- ZnS (zinc sulfide), diffusion of interstitial beryllium, zinc-blende, q=+2: HSE06 (remark: this method missed its lab check) migration barrier (in all three dimensions) 1.39 eV
- TiIr2.25Zn0.75 (space group No. 221), configurationally random alloy: r2SCAN mean nearest neighbour distances (Ti–Ir) 2.71 Å, mean nearest neighbour distances (Ti–Zn) 2.78 Å, mean nearest neighbour distances (Ir–Ir) 2.73 Å, mean nearest neighbour distances (Ir–Zn) 2.70 Å, mean nearest neighbour distances (Zn–Zn) 2.75 Å